formula  case  theory  remark  Ni–N distance in the transition state, breaking bond [angstrom]  magnitude of the imaginary frequency at the transition state in the rigid-slab approximation [cm⁻¹]  total net Bader charge of the adsorbed species in the TS geometry [e]  ZPE correction to E$_a$,fwd [eV]
reaction Ni(CH3N(CH3)CH2CHN(CH3)CH3)Cl2* → NiCl2* + CH3N(CH3)CH2CHN(CH3)CH3* on Ni/Si-terminated NiSi(010) (axes b < a < c)  -  rev-vdW-DF2  further bonds break past the saddle  2.93  51  -1.79  -0.03
reaction NiCp(NO)* → Ni(Cp)* + NO* on Si-terminated NiSi2(111) precovered with 15.6 Ni per nm²  slab area 1.15 × 10⁻¹⁴ cm² per cell  rev-vdW-DF2  -  2.57  54  -0.47  0.04